Task: estimate the r2SCAN meta-GGA result for Ba2TiSnO6 (space group P4/mmm).
Answer: calculated bandgap 2.51 eV

Task: estimate the GW (G0W0 from PBEsol) result for Li2SrSnS4 (space group I-42m) (at p = 1 GPa).
Answer: calculated bandgap 3.90 eV
In experiments on Li2SrSnS4 (tetragonal, I-42m) at ambient pressure, the band gap is 3.1 eV.